formula, symmetry, case, method, remark, vacancy trapping energy of interstitial chlorine neglecting zero-point energy (positive when trapping is favorable) [eV], "trapping energy of interstitial chlorine at the vacancy (positive if trapping is favourable, including r2SCAN zero-point energy) [eV]"
TiB2, "P6/mmm, no. 191", "Cl bound to the B vacancy, Cl coordinated by 3 B and 6 Ti", RPBE on rescaled r2SCAN geometries, not checked against measurements, 6.04, 6.08
AlV2C, "P6_3/mmc, no. 194", "Cl bound to the Al vacancy, Cl coordinated by 3 V", PBEsol on rescaled r2SCAN geometries, not checked against measurements, 3.96, 3.97